Calculated properties

FeRh(100) (Pm-3m)/WSi2(001) (I4/mmm) stack; r2SCAN+rVV10; work of separation per unit area: 4.82 J m⁻²; d_min (film–substrate): 2.20 Å; work function difference (FeRh minus WSi2): -0.292 eV
Pb3O4(100) (Pbam)/Lu2O3(100) (Ia-3) stack; r2SCAN+rVV10; work of separation per unit area: 1.50 J m⁻²; d_min (film–substrate): 2.10 Å; interfacial dipole: 0.0629 eV
Sn(100) (I41/amd)/Nb(110) (Im-3m) stack; r2SCAN+rVV10; work of separation per unit area: 2.80 J m⁻²; d_min (film–substrate): 2.77 Å; work function difference (Sn minus Nb): -0.482 eV
CdBr2(0001) (P63mc)/CuInSe2(101) (I-42d) stack; r2SCAN+rVV10; work of separation per unit area: 0.167 J m⁻²; d_min (film–substrate): 3.47 Å; interfacial dipole: -0.0278 eV
Fd-3m Pd13Te3(100) on Fm-3m Cu(100), fit 3; r2SCAN+rVV10; work of separation per unit area: 3.10 J m⁻²; d_min (film–substrate): 2.45 Å; work function difference (Pd13Te3 minus Cu): 0.161 eV
Fm-3m TiN(100) on R-3m KErS2(10-14); r2SCAN+rVV10 (remark: this method failed a lab check: work of separation); work of separation per unit area: 0.711 J m⁻²
MoTe2(001) (P21/m)/W(111) (Pm-3n) stack; r2SCAN+rVV10; work of separation per unit area: 2.41 J m⁻²; d_min (film–substrate): 2.69 Å; work function difference (MoTe2 minus W): 0.483 eV
GaP(110) (F-43m)/Rb2PtC2(10-10) (P-3m1) stack; r2SCAN+rVV10; work of separation per unit area: 0.316 J m⁻²; d_min (film–substrate): 3.40 Å; interfacial dipole: 2.20 eV
Pt(100) (Fm-3m)/LiCoO2(10-14) (R-3m) stack, coincidence cell 2; r2SCAN+rVV10 (remark: this method failed a lab check: work of separation); work of separation per unit area: 1.94 J m⁻²
ZnSe(110) (F-43m)/AgGaS2(101) (I-42d) stack; r2SCAN+rVV10; work of separation per unit area: 0.398 J m⁻²; d_min (film–substrate): 2.37 Å; interfacial dipole: 0.180 eV
TaAs2(100) (C2/m)/Cu(100) (Fm-3m) stack, coincidence cell 3; r2SCAN+rVV10; work of separation per unit area: 2.63 J m⁻²; d_min (film–substrate): 2.29 Å; work function difference (TaAs2 minus Cu): 0.471 eV
Pnma ThSe2(001) on R-3c ZnCO3(10-14); r2SCAN+rVV10; work of separation per unit area: 0.877 J m⁻²; d_min (film–substrate): 2.44 Å; interfacial dipole: -0.139 eV
TiSi(001) (Pnma)/Bi2O3(11-1) (P21/c) stack; r2SCAN+rVV10 (remark: this method failed a lab check: work of separation); work of separation per unit area: 1.58 J m⁻²
CaSe(100) (Fm-3m)/CaMg2N2(0001) (P-3m1) stack; r2SCAN+rVV10; work of separation per unit area: 0.576 J m⁻²; d_min (film–substrate): 2.45 Å; interfacial dipole: 0.197 eV
Li(110) (Im-3m)/W5Si3(101) (I4/mcm) stack, coincidence cell 3; r2SCAN+rVV10; work of separation per unit area: 2.22 J m⁻²; d_min (film–substrate): 2.44 Å; work function difference (Li minus W5Si3): -1.51 eV
Al3Sc(111)/NaCl(110) interface; r2SCAN+rVV10 (remark: this method failed a lab check: a work of adhesion's change between two substrates); interface separation energy: 0.390 J m⁻²; metal–substrate work of adhesion W_a (not exceeding 2σ_metal): 0.394 J m⁻²; Young contact angle θ_Y: 138 degrees
Ba2MgWO6(110) (Fm-3m)/MgB7(010) (Imma) stack; r2SCAN+rVV10; work of separation per unit area: 1.94 J m⁻²; d_min (film–substrate): 1.47 Å; interfacial dipole: -0.587 eV
I41/amd NbBO4(110) on Cmcm TlI(010); r2SCAN+rVV10; work of separation per unit area: 0.230 J m⁻²; d_min (film–substrate): 3.17 Å; interfacial dipole: 0.226 eV
Pm-3n W(110) on P-4m2 InGaSb2(112) [zincblende (110)]; r2SCAN+rVV10 (remark: this method failed a lab check: work of separation); work of separation per unit area: 2.59 J m⁻²
RuB2(001) (Pmmn)/MoO2(100) (P42/mnm) stack; r2SCAN+rVV10; work of separation per unit area: 1.50 J m⁻²; d_min (film–substrate): 2.06 Å; work function difference (RuB2 minus MoO2): -2.62 eV
P-31c Ti6O(10-10) on P63mc GaN(10-10); r2SCAN+rVV10 (remark: this method failed a lab check: work of separation); work of separation per unit area: 3.49 J m⁻²
BaO(100) (Fm-3m)/CaHBr(001) (P4/nmm) stack, coincidence cell 2; r2SCAN+rVV10; work of separation per unit area: 0.242 J m⁻²; d_min (film–substrate): 3.56 Å; interfacial dipole: 0.00381 eV
Sr3GaN3(0001) (P63/m)/CeO2(111) (Fm-3m) stack; r2SCAN+rVV10; work of separation per unit area: 1.06 J m⁻²; d_min (film–substrate): 2.08 Å; interfacial dipole: -1.05 eV
KLaO2(10-14) (R-3m)/CaO(100) (Fm-3m) stack; r2SCAN+rVV10; work of separation per unit area: 0.546 J m⁻²; d_min (film–substrate): 2.49 Å; interfacial dipole: -0.494 eV